Calculations on a surface Zn atom (bonded to 3 O, and to N of the adsorbate; 1.2 Å below the adsorbate-free surface's top heavy atom; one of 2 alike) beside the adsorbed product of the step OH* + NH3 → NH2* + H2O on ZnO(0001) (wurtzite, hydroxylated, 5.6 bridging OH/nm²) (coverage 0.92 per nm²) with HSE06 ΔSCF on r²SCAN+rVV10 geometries (remark: the slab has an unscreened polarization field; the slab's own field lowers the top's lines by roughly 0.2 eV against the substrate's; the product may have lower forms) yield a Zn 2p3/2 CLS relative to the substrate component of 0.18 eV.
With PBEsol ΔSCF on r²SCAN+rVV10 geometries, we obtain for a surface Zn atom (bonded to 3 S, and to O of the adsorbate; 0.3 Å below the adsorbate-free surface's top heavy atom; one of 2 alike) beside intact adsorbed MoO2Cl2 on bare zinc-blende ZnS(110) (coverage 0.82 per nm²) (remark: its lab check passed, but had no case like this) a Zn 2p3/2 CLS relative to the substrate component of -0.13 eV.